Calculated properties

Q: What does r2SCAN+rVV10 give for the band of the Si-O stretch of OH bonded to Hf and Si (one mode per cell) at the reacting site after the step O-H* + HfBr4 → O-HfBr3* + HBr on α-cristobalite SiO2(101) surface with 4.9 single silanol groups per nm² (lateral cell size 1.6 nm²) (remark: the product may have lower forms)?
A: The mean internuclear distance r of the bonds taking part in the stretch is 1.677 Å and the Cartesian interatomic force constant along the bond is 18.4 eV/Å².

Task: estimate the r2SCAN+rVV10 result for the band of the symmetric N-H stretch of weakly hydrogen-bonded NH2 bonded to Hf and Si (2 modes per cell) at the reacting site after the step N-HfCl3* + N2H4 → N-HfCl2(NHNH2)* + HCl (earlier: HfCl4 binds at N-H and loses Cl as HCl) on (0001) surface of β-Si3N4 bearing 6.0 NH2 and 6.0 NH per square nanometer (lateral cell size 1.5 nm²) (remark: the product may have lower forms).
Answer: mean internuclear distance r of the bonds taking part in the stretch 1.017 Å, Cartesian interatomic force constant along the bond 39.6 eV/Å² and H-bond distance from H to the acceptor Cl or N 2.31 Å

Task: estimate the DFT (PBEsol) result for the band of the Si-Cl stretch of Cl bonded to Si (the higher in wavenumber of 2 such; one mode per cell) on Cl/Si(100)-(2×1) at 1 ML coverage (one Cl on each dimerized Si) (lateral cell size 1.2 nm²).
Answer: mean internuclear distance r of the bonds taking part in the stretch 2.062 Å

Task: estimate the DFT (PBEsol) result for the band of the O-H stretch of OH bonded to two Hf (the higher in wavenumber of 2 such; one mode per cell) at the reacting site before the step O-H* + O-HfCl3* → (O)2HfCl2* + HCl (earlier: HfCl4 binds at O-H and loses Cl as HCl) on amorphous HfO2 slab bearing 6.7 OH per square nanometer of surface (lateral cell size 1.2 nm²) (remark: one small patch, and a learned potential made the glass).
Answer: mean internuclear distance r of the bonds taking part in the stretch 0.972 Å

Q: What does DFT (PBEsol) give for the band of the symmetric Ru-Si stretch of SiH bonded to three Ru (mixed with the wag of H bonded to Ru and Si; one mode per cell) at the reacting site before the step Cl* + SiH3* → SiH3Cl (earlier: SiH3Cl dissociates at its bond to Cl) on uncovered (0001) face of ruthenium (lateral cell size 1.0 nm²)?
A: The mean internuclear distance r of the bonds taking part in the stretch is 2.358 Å.

Task: estimate the DFT (PBEsol) result for the band of the C-C stretch of CH3 bonded to C (mixed with the bend of CH bonded to two C and O; rock of CH3 bonded to C; the higher in wavenumber of 2 such; one mode per cell) at the reacting site after the step AlMe2(OiPr) → AlMe(OiPr)* + Me* on uncovered (110) face of molybdenum (lateral cell size 1.1 nm²) (remark: the product may have lower forms).
Answer: mean internuclear distance r of the bonds taking part in the stretch 1.508 Å